First-principles data

WAlB in Cmcm, r2SCAN structure, axes c < a < b; LAK; (ρ₀λ)_a, constant mean free path 14.5 ×10⁻¹⁶ Ω m²; b-axis ρ₀λ figure of merit in the constant-mean-free-path approximation 53.9 ×10⁻¹⁶ Ω m²; ρλ along the c axis at constant λ 24.4 ×10⁻¹⁶ Ω m²; resistivity scaling figure of merit ρλ (constant-λ approximation, from orientation-averaged σ) 23.3 ×10⁻¹⁶ Ω m²
orthorhombic YPtSi in No. 62, r2SCAN structure, axes b < a < c; hybrid DFT (HSE06); (ρ₀λ)_a, constant mean free path 22.7 ×10⁻¹⁶ Ω m²; b-axis ρ₀λ figure of merit in the constant-mean-free-path approximation 11.0 ×10⁻¹⁶ Ω m²; ρλ along the c axis at constant λ 22.9 ×10⁻¹⁶ Ω m²; resistivity scaling figure of merit ρλ (constant-λ approximation, from orientation-averaged σ) 16.8 ×10⁻¹⁶ Ω m²
hexagonal CaCuBi in No. 194, r2SCAN structure; DFT-PBEsol (remark: without dispersion, so weakly bound layers or chains may lie too far apart; its Fermi surface is small, so slight doping could change this greatly; it has a gap, or nearly one, in some functional, so may be no metal); (ρ₀λ)_a, constant mean free path 139 ×10⁻¹⁶ Ω m²; ρλ along the c axis at constant λ 485 ×10⁻¹⁶ Ω m²; resistivity scaling figure of merit ρλ (constant-λ approximation, from orientation-averaged σ) 183 ×10⁻¹⁶ Ω m²
PdCu4 in P42/m, r2SCAN structure; LAK; (ρ₀λ)_a, constant mean free path 10.4 ×10⁻¹⁶ Ω m²; ρλ along the c axis at constant λ 8.57 ×10⁻¹⁶ Ω m²; resistivity scaling figure of merit ρλ (constant-λ approximation, from orientation-averaged σ) 9.71 ×10⁻¹⁶ Ω m²
triclinic CsHg in No. 2, r2SCAN structure, axes a < b < c; r2SCAN+SOC; resistivity scaling figure of merit ρλ (constant-λ approximation, from orientation-averaged σ) 54.7 ×10⁻¹⁶ Ω m²
SrNi4Sn2 in I4/mcm, r2SCAN structure; LAK; (ρ₀λ)_a, constant mean free path 19.6 ×10⁻¹⁶ Ω m²; ρλ along the c axis at constant λ 10.1 ×10⁻¹⁶ Ω m²; resistivity scaling figure of merit ρλ (constant-λ approximation, from orientation-averaged σ) 14.9 ×10⁻¹⁶ Ω m²
tetragonal LuPd2Si2 in No. 139, r2SCAN structure; hybrid DFT (HSE06); (ρ₀λ)_a, constant mean free path 14.7 ×10⁻¹⁶ Ω m²; ρλ along the c axis at constant λ 7.52 ×10⁻¹⁶ Ω m²; resistivity scaling figure of merit ρλ (constant-λ approximation, from orientation-averaged σ) 11.1 ×10⁻¹⁶ Ω m²
antiperovskite Sc3AlC in Pm-3m, r2SCAN structure; hybrid DFT (HSE06) (remark: its Fermi surface is small, so slight doping could change this greatly); ρ₀λ product (constant mean free path approximation) 162 ×10⁻¹⁶ Ω m²
Li2CuSn2 in I41/amd, r2SCAN structure; r2SCAN+SOC; (ρ₀λ)_a, constant mean free path 16.6 ×10⁻¹⁶ Ω m²; ρλ along the c axis at constant λ 20.4 ×10⁻¹⁶ Ω m²; resistivity scaling figure of merit ρλ (constant-λ approximation, from orientation-averaged σ) 17.7 ×10⁻¹⁶ Ω m²
tetragonal CaZn11 in No. 141, r2SCAN structure; DFT-PBEsol; (ρ₀λ)_a, constant mean free path 21.4 ×10⁻¹⁶ Ω m²; ρλ along the c axis at constant λ 25.4 ×10⁻¹⁶ Ω m²; resistivity scaling figure of merit ρλ (constant-λ approximation, from orientation-averaged σ) 22.6 ×10⁻¹⁶ Ω m²
Cr3Si-type V3As, r2SCAN structure; DFT (r2SCAN); ρ₀λ product (constant mean free path approximation) 24.1 ×10⁻¹⁶ Ω m²
beta-copper(II) selenide, r2SCAN structure, axes a < b < c; r2SCAN+SOC; (ρ₀λ)_a, constant mean free path 16.3 ×10⁻¹⁶ Ω m²; b-axis ρ₀λ figure of merit in the constant-mean-free-path approximation 18.5 ×10⁻¹⁶ Ω m²; ρλ along the c axis at constant λ 135 ×10⁻¹⁶ Ω m²; resistivity scaling figure of merit ρλ (constant-λ approximation, from orientation-averaged σ) 24.4 ×10⁻¹⁶ Ω m²
tetragonal Pt8In2As in No. 123, r2SCAN structure; DFT-PBEsol; (ρ₀λ)_a, constant mean free path 20.4 ×10⁻¹⁶ Ω m²; ρλ along the c axis at constant λ 23.2 ×10⁻¹⁶ Ω m²; resistivity scaling figure of merit ρλ (constant-λ approximation, from orientation-averaged σ) 21.3 ×10⁻¹⁶ Ω m²
purple plague (AuAl2), r2SCAN structure; r2SCAN+SOC; ρ₀λ product (constant mean free path approximation) 11.2 ×10⁻¹⁶ Ω m²
orthorhombic CaPtSn in No. 62, r2SCAN structure, axes b < a < c; DFT-PBEsol; (ρ₀λ)_a, constant mean free path 29.9 ×10⁻¹⁶ Ω m²; b-axis ρ₀λ figure of merit in the constant-mean-free-path approximation 16.7 ×10⁻¹⁶ Ω m²; ρλ along the c axis at constant λ 17.2 ×10⁻¹⁶ Ω m²; resistivity scaling figure of merit ρλ (constant-λ approximation, from orientation-averaged σ) 19.8 ×10⁻¹⁶ Ω m²
hexagonal CaMg2 in No. 194, r2SCAN structure; DFT (r2SCAN); (ρ₀λ)_a, constant mean free path 17.5 ×10⁻¹⁶ Ω m²; ρλ along the c axis at constant λ 15.9 ×10⁻¹⁶ Ω m²; resistivity scaling figure of merit ρλ (constant-λ approximation, from orientation-averaged σ) 16.9 ×10⁻¹⁶ Ω m²
orthorhombic lanthanum nickel carbide in No. 38, r2SCAN structure, axes a < b < c; DFT (r2SCAN); (ρ₀λ)_a, constant mean free path 12.0 ×10⁻¹⁶ Ω m²; b-axis ρ₀λ figure of merit in the constant-mean-free-path approximation 17.8 ×10⁻¹⁶ Ω m²; ρλ along the c axis at constant λ 25.0 ×10⁻¹⁶ Ω m²; resistivity scaling figure of merit ρλ (constant-λ approximation, from orientation-averaged σ) 16.7 ×10⁻¹⁶ Ω m²
Rh2Ga9 in Pc, r2SCAN structure, axes b < a < c; DFT-PBEsol; resistivity scaling figure of merit ρλ (constant-λ approximation, from orientation-averaged σ) 29.4 ×10⁻¹⁶ Ω m²
hexagonal Hf5Sn4 in No. 193, r2SCAN structure; r2SCAN+SOC; (ρ₀λ)_a, constant mean free path 32.6 ×10⁻¹⁶ Ω m²; ρλ along the c axis at constant λ 16.2 ×10⁻¹⁶ Ω m²; resistivity scaling figure of merit ρλ (constant-λ approximation, from orientation-averaged σ) 24.4 ×10⁻¹⁶ Ω m²
Ca5Ge3 in I4/mcm, r2SCAN structure; LAK (remark: the structure isn't fully relaxed; its Fermi surface is small, so slight doping could change this greatly); (ρ₀λ)_a, constant mean free path 207 ×10⁻¹⁶ Ω m²; ρλ along the c axis at constant λ 173 ×10⁻¹⁶ Ω m²; resistivity scaling figure of merit ρλ (constant-λ approximation, from orientation-averaged σ) 194 ×10⁻¹⁶ Ω m²
cubic Au2HfAl in No. 225, r2SCAN structure; LAK (remark: the lattice has imaginary phonons at 295 K in one or more functionals); ρ₀λ product (constant mean free path approximation) 13.6 ×10⁻¹⁶ Ω m²
tetragonal Nb3Ga2 in No. 127, r2SCAN structure; LAK; (ρ₀λ)_a, constant mean free path 25.9 ×10⁻¹⁶ Ω m²; ρλ along the c axis at constant λ 11.5 ×10⁻¹⁶ Ω m²; resistivity scaling figure of merit ρλ (constant-λ approximation, from orientation-averaged σ) 18.3 ×10⁻¹⁶ Ω m²
dhcp lanthanum, r2SCAN structure; DFT-PBEsol (remark: the structure isn't fully relaxed; the lattice has imaginary phonons at 295 K in one or more functionals); (ρ₀λ)_a, constant mean free path 12.8 ×10⁻¹⁶ Ω m²; ρλ along the c axis at constant λ 11.3 ×10⁻¹⁶ Ω m²; resistivity scaling figure of merit ρλ (constant-λ approximation, from orientation-averaged σ) 12.3 ×10⁻¹⁶ Ω m²
NiAs-type NbS in P63/mmc, r2SCAN structure; DFT (r2SCAN) (remark: the lattice has imaginary phonons at 295 K in one or more functionals); (ρ₀λ)_a, constant mean free path 7.63 ×10⁻¹⁶ Ω m²; ρλ along the c axis at constant λ 8.54 ×10⁻¹⁶ Ω m²; resistivity scaling figure of merit ρλ (constant-λ approximation, from orientation-averaged σ) 7.91 ×10⁻¹⁶ Ω m²
NaAg2 in Fd-3m, r2SCAN structure; LAK; ρ₀λ product (constant mean free path approximation) 13.3 ×10⁻¹⁶ Ω m²
YIrSi in Pnma, r2SCAN structure, axes b < a < c; hybrid DFT (HSE06); (ρ₀λ)_a, constant mean free path 61.1 ×10⁻¹⁶ Ω m²; b-axis ρ₀λ figure of merit in the constant-mean-free-path approximation 26.9 ×10⁻¹⁶ Ω m²; ρλ along the c axis at constant λ 39.2 ×10⁻¹⁶ Ω m²; resistivity scaling figure of merit ρλ (constant-λ approximation, from orientation-averaged σ) 37.9 ×10⁻¹⁶ Ω m²
TaRhTe4 in Pmn21, r2SCAN structure, axes a < b < c; DFT-PBEsol (remark: without dispersion, so weakly bound layers or chains may lie too far apart); (ρ₀λ)_a, constant mean free path 77.1 ×10⁻¹⁶ Ω m²; b-axis ρ₀λ figure of merit in the constant-mean-free-path approximation 285 ×10⁻¹⁶ Ω m²; ρλ along the c axis at constant λ 243 ×10⁻¹⁶ Ω m²; resistivity scaling figure of merit ρλ (constant-λ approximation, from orientation-averaged σ) 146 ×10⁻¹⁶ Ω m²
hexagonal Zr5Sb3As in No. 193, r2SCAN structure; LAK; (ρ₀λ)_a, constant mean free path 21.5 ×10⁻¹⁶ Ω m²; ρλ along the c axis at constant λ 13.6 ×10⁻¹⁶ Ω m²; resistivity scaling figure of merit ρλ (constant-λ approximation, from orientation-averaged σ) 18.0 ×10⁻¹⁶ Ω m²
B2 ScPt in Pm-3m, r2SCAN structure; hybrid DFT (HSE06) (remark: the lattice has imaginary phonons at 295 K in one or more functionals); ρ₀λ product (constant mean free path approximation) 7.52 ×10⁻¹⁶ Ω m²
C15 Al2Sc; hybrid DFT (HSE06) (remark: not checked against measurements); ρ₀λ product (constant mean free path approximation) 14.0 ×10⁻¹⁶ Ω m²
tetragonal dimolybdenum nitride in No. 141; DFT (r2SCAN) (remark: not checked against measurements; the phonons aren't converged; the lattice has imaginary phonons at 295 K in one or more functionals); (ρ₀λ)_a, constant mean free path 7.88 ×10⁻¹⁶ Ω m²; ρλ along the c axis at constant λ 8.84 ×10⁻¹⁶ Ω m²; directionally averaged resistivity–mean free path product, constant-λ approximation 8.17 ×10⁻¹⁶ Ω m²
hexagonal SrNi2Ge in No. 194; hybrid DFT (HSE06) (remark: not checked against measurements); (ρ₀λ)_a, constant mean free path 7.51 ×10⁻¹⁶ Ω m²; ρλ along the c axis at constant λ 76.9 ×10⁻¹⁶ Ω m²; directionally averaged resistivity–mean free path product, constant-λ approximation 10.7 ×10⁻¹⁶ Ω m²